Calculated properties

| Compound | Symmetry | Case | Functional | Result |
|---|---|---|---|---|
| Pd2Ni3GeSi3 | Amm2 | - | WC | electronic density of states near the Fermi level (within about 0.4 eV) 0.358 states/eV per atom |
| Ni8B3C | P422, #89 | - | r2SCAN meta-GGA | electronic density of states near the Fermi level (within about 0.4 eV) 0.596 states/eV per atom |
| HfCu2Ni intermetallic | Pmn2_1, #31 | - | SOGGA | electronic density of states near the Fermi level (within about 0.4 eV) 0.527 states/eV per atom |
| Nb5W intermetallic | C2/m, #12 | - | r2SCAN meta-GGA | electronic density of states near the Fermi level (within about 0.4 eV) 1.142 states/eV per atom |
| MgLaPd4In2 intermetallic | R-3m, #166 | cadmium atom occupying a magnesium lattice site, 1/4 substitution | DFT (PBEsol) | electronic density of states near the Fermi level (within about 0.4 eV) 0.506 states/eV per atom |
| nickel germanide (Ni3Ge) | P6_3/mmc, #194 | neutral antisite nickel on the germanium sublattice, 24-atom supercell | DFT (PBEsol) | electronic density of states near the Fermi level (within about 0.4 eV) 1.232 states/eV per atom; spin polarization around the Fermi energy -8.47 %; max. atomic spin moment m_s 0.420 Bohr magnetons |
| Heusler Co2MnSi | - | gold atom occupying a silicon lattice site, 1/8 substitution | DFT (PBEsol) | electronic density of states near the Fermi level (within about 0.4 eV) 0.459 states/eV per atom; spin polarization around the Fermi energy 50.70 %; total spin magnetic moment of the cell 37.03 Bohr magnetons; max. atomic spin moment m_s 2.948 Bohr magnetons |
| YFe6Ga6 intermetallic | Immm, #71 | neutral antisite yttrium on the iron sublattice (site 2 of 2), 26-atom supercell | r2SCAN meta-GGA | electronic density of states near the Fermi level (within about 0.4 eV) 0.502 states/eV per atom; spin polarization around the Fermi energy -18.96 %; total spin magnetic moment of the cell 23 Bohr magnetons; max. atomic spin moment m_s 2.512 Bohr magnetons |
| Ba2In3Ga4Sn intermetallic | C222, #21 | zinc atom occupying a gallium lattice site (site 2 of 3), 1/12 substitution | r2SCAN meta-GGA | electronic density of states near the Fermi level (within about 0.4 eV) 0.289 states/eV per atom |
| yttrium cobalt germanide (Y2Co3Ge) | R-3m, #166 | zirconium atom occupying an yttrium lattice site, 1/8 substitution | DFT (PBEsol) | electronic density of states near the Fermi level (within about 0.4 eV) 1.077 states/eV per atom |
| Pd2In3 | P-3m1 | - | r2SCAN meta-GGA | electronic density of states near the Fermi level (within about 0.4 eV) 0.266 states/eV per atom |
| RhHg2 intermetallic | P4/mmm, #123 | zinc atom occupying a mercury lattice site, 1/16 substitution | DFT (PBEsol) | electronic density of states near the Fermi level (within about 0.4 eV) 0.410 states/eV per atom |
| Bi3La6SbTe2 | C2/m, #12 | neutral tellurium vacancy, 36-atom supercell | r2SCAN meta-GGA | electronic density of states near the Fermi level (within about 0.4 eV) 0.449 states/eV per atom |
| CaSn2Bi2 intermetallic | Cmcm, #63 | neutral native bismuth interstitial, 30-atom supercell | r2SCAN+D3(BJ) | electronic density of states near the Fermi level (within about 0.4 eV) 0.462 states/eV per atom |
| MoTaS2Se2 | Pmc2_1, #26 | neutral sulfur vacancy (next to 1 Mo and 2 Ta), 24-atom supercell | HSE06+D3(BJ) | electronic density of states near the Fermi level (within about 0.4 eV) 0.230 states/eV per atom |
| Cr4GeSe8 | R-3m | Pb substituting for Cr (site 2 of 2), 1 in 8 | r2SCAN+rVV10 | electronic density of states near the Fermi level (within about 0.4 eV) 0.458 states/eV per atom; spin polarization around the Fermi energy 49.72 %; total spin magnetic moment of the cell 18.22 Bohr magnetons; max. atomic spin moment m_s 3.155 Bohr magnetons |